Computed values

When MgSnPAs (Cc) is calculated with HSE, the calculated E_gap is 1.69 eV.

When the neutral sulfur self-interstitial in orthorhombic barium zinc oxysulfide (BaZnOS) (Pca2₁, #29) (32 atoms/cell) is calculated with r2SCAN+D4, the calculated largest eigenvalue gap in the neighborhood of the Fermi level is 2.443 eV and the calculated energy gap between occupied and unoccupied states is 2.443 eV. Experiment gives undoped BaZnOS (orthorhombic) a band gap of 3.9 eV.

We ran HISS on a sheet of ordered PtS₀.₅Se₁.₅ and found that its calculated largest eigenvalue gap in the neighborhood of the Fermi level is 2.323 eV and its calculated energy gap between occupied and unoccupied states is 2.323 eV.

When rhombohedral LiCrCoIO₆ (R3, #146) is calculated with GGA-PBEsol, the calculated density is 5.631 g/cc, the average nearest-neighbor distance ⟨dNN⟩ is 1.954 Å, the unit cell dimension a is 5.188 Å, the lattice parameter c is 12.93 Å, the average distance from Co to its 6 nearest neighbors is 1.918 Å and the average distance from Cr to its 6 nearest neighbors is 1.955 Å.

We ran WC on the (11-20) surface of KBaSb (P63/mmc) (11.9 Å film) and found that its E_vac − E_CBM is 2.35 eV.

We ran r2SCAN+D3(BJ) on In substituting for Hf in HfTiSe4 (P-3m1) (1 in 6) and found that its unit cell dimension a is 3.657 Å, its lattice parameter c is 24.36 Å, its avg. dopant–NN distance (6 neighbors) is 2.735 Å and its relative variation of the volume per atom is -0.144 %.

We ran PET-MAD-S 1.6 (machine-learned potential) on sulfur at the tellurium position (site 2 of 3) in trigonal HfPt₃Se₅Te₃ (P3m1, #156) (on 1 of 9 sublattice sites) (remark: doubtful: it includes the strain energy of another functional's geometry) and found that its substitutional energy is -1.34 eV.

When cubic TaRhNi₄ (F4̄3m, #216) is calculated with HSE, the mean density of states in a window of roughly ±0.4 eV centred on EF is 0.611 states/eV per atom, the isotropic shear modulus μ (Hill approximation) is 112.3 GPa, the VRH Young's modulus is 294.1 GPa, the second-order elastic constant C11 is 409.1 GPa, the second-order elastic constant C12 is 180.9 GPa and the second-order elastic constant C44 is 111.2 GPa.